- amorphous form of In₂O₃, In atom (bonded to 5 O; 3.92 Å from the defect) at an O vacancy (charge +2; the missing O was bonded to 4 In; nearest metals In at 2.2 Å, In at 2.6 Å, In at 2.7 Å, In at 2.8 Å and In at 3.6 Å): r2SCAN (remark: such values missed their lab check, which had only other elements; a learned potential made the glass; includes a lasting rearrangement of the glass) quadrupole coupling C_Q of ¹¹⁵In 188 MHz, field-gradient asymmetry η 0.53
- dangling bond of N3≡Ga• type near the SiO₂ interface with both polar faces of Al₀.₂₅Ga₀.₇₅N, 0.6 Å into the Al0.25Ga0.75N from interface 1, the metal face, (0001), of Al0.25Ga0.75N against SiO2, total charge 0, reaction: among the atoms of Ga-H + H′2, a step that breaks Ga-H and H-H and forms Ga-O and H-H: RPBE (remark: one path at one site in one model; the H2 is bound to the site; the products have a lower arrangement; not checked against measurements) energy of the final state relative to the neutral passivated site alone and H2 in the gas 0.54 eV
- cluster of 3 Pt atoms on a single layer of 1T-PtSe₂, unreacted with the surface: r2SCAN+rVV10 (remark: this method missed its lab check; rests on an intact structure that is metastable against reacting with the surface) energy of the heaped or upright form less the flat-lying form 0.19 eV
- Ru₂Al₃ (space group I4/mmm, #139), N at a vacancy of Ru near Ru on Al's site, replacing one 2a Al atom: r2SCAN distance from the N defect atom to the nearest Ru site of the perfect lattice 1.31 Å
- vacant O site in amorphous Ga₂O₃, 180-atom sample no. 4: HISS (remark: a learned potential made the glass; not checked against measurements; corrected for the glass's own relaxation; a lower path may be missing) long-range migration barrier from the deepest site (charge +2) 1.68 eV
- V_O near the orthorhombic HfO₂(100)/amorphous SiO₂ interface, 0.3 Å into the orthorhombic HfO2 from interface 1: TASK (remark: one site in one model; a metastable level in HSE06; includes a wider rearrangement of the stack; the same calculation in HSE06 missed its lab check) transition level above valence band of orthorhombic HfO2 (+2/+1) 4.38 eV, transition level above valence band of orthorhombic HfO2 (+1/0) 2.38 eV
- polar orthorhombic (Pca21) Hf0.5Zr0.5O2, (011) film at -3% biaxial strain, one quasi-random Hf16Zr16O64 cell, uniform polarization reversal with the polar and spacer layers swapping roles: r2SCAN+rVV10 (remark: not checked against measurements) switching barrier 43.6 meV per formula unit, spontaneous polarization (half the charge switched along c) 58.8 μC/cm², spontaneous polarization (normal to the film) 42.8 μC/cm²
- [AuBr(H₂O)] species in an aqueous medium, linear, singlet: B3LYP-D4/C-PCM with no outer waters bond length from Au to Br 2.405 Å, bond length from Au to water 2.135 Å
- amorphous Ga-Zn oxide (Ga:Zn = 2:1), mean spectrum of 64 random O atoms, defect-free, 1 eV broadening, energy scale calibrated to ZnO's measured peak: LAK with a full core hole on r2SCAN geometries (remark: such values missed their lab check; a learned potential made the glass) onset of the O K-edge absorption (where the cross-section reaches 0.25 Mb) 532.58 eV, centroid of the O K-edge absorption (over 528 to 548 eV) 538.73 eV, peak energy of the O K-edge absorption (the only peak) 534.8 eV
- GaN in the NaCl (B1) structure containing 12.5% magnesium and 4.17% molybdenum on the metal sites, stress-free, one quasi-random Ga40Mg6Mo2N48 cell: HSE06 on r2SCAN+rVV10 geometries (remark: the same calculation in r2SCAN+rVV10 missed its lab check) energy relative to the wurtzite phase 688.8 meV per formula unit
- non-crystalline In–Ga–Zn oxide with [In]:[Ga]:[Zn] = 2:1:2, O atom (bonded to 3 In and 1 Zn; 3.72 Å from the defect) at an O vacancy holding one H (charge +1; as H on metal; the missing O was bonded to 3 In and 1 Zn; nearest metals In at 1.8 Å, Zn at 2.0 Å, In at 2.2 Å, Ga at 3.5 Å and Zn at 3.7 Å): r2SCAN (remark: not checked against measurements; a learned potential made the glass; includes a lasting rearrangement of the glass; without the cell's charged background, about 0.2 eV higher per unit of positive charge; with the core hole its sign may differ) initial-state O 1s binding-energy shift (relative to its element's mean in the defect-free film) 0.27 eV, initial-state O 1s binding-energy shift (relative to the same atom without the defect) 0.18 eV
- initially bare In0.5Ga0.5As(110), after adsorbing 12.3 Cl per nm², 1.46 nm² cell: r2SCAN+rVV10 (remark: a rebuilt layer, which a real surface needn't reach; the alloy is an ordered stand-in; this method missed its lab check on level shifts) highest occupied level of the slab's upper half (relative to vacuum) -6.70 eV, lowest unoccupied level of the slab's upper half (relative to vacuum) -5.62 eV